Calculated properties

1. melt-quenched amorphous InGaZnO4 (quench rate 3 K/ps), O atom (neighbours Zn at 2.04 Å (which has 4 O), In at 2.15 Å (5 O), In at 2.18 Å (5 O), In at 2.18 Å (3 O); 2.98 Å from the defect) at an O vacancy holding one H (charge 0; as H on metal; the missing O was bonded to 3 In; nearest metals In at 2.1 Å, In at 2.1 Å, In at 2.2 Å, Zn at 2.9 Å and Ga at 3.5 Å): r2SCAN (remark: a learned potential made the glass; it may ionize in a larger cell; this form is never the stable one in HSE06) spin-up minus spin-down s-electron count in the atomic PAW sphere 0.008 electrons, on-site p spin magnetisation within the PAW radius 0.039 electrons